low-density amorphous InGaZnO4 (5.24 g/cm³), In atom (bonded to 5 O; 3.84 Å from the defect) at an O vacancy holding one H (charge -1; as H on metal; the missing O was bonded to 1 In, 1 Ga and 1 Zn; nearest metals Zn at 1.5 Å, Ga at 1.9 Å, In at 2.2 Å, Zn at 2.7 Å and In at 3.1 Å) by HSE06 on r2SCAN geometries (remark: such values missed their lab check, which had only other elements; a learned potential made the glass; metals trap two of the electrons, and in HSE06 such forms are almost never as stable as charge +1) → ¹¹⁵In nuclear quadrupole coupling constant (C_Q) 267 MHz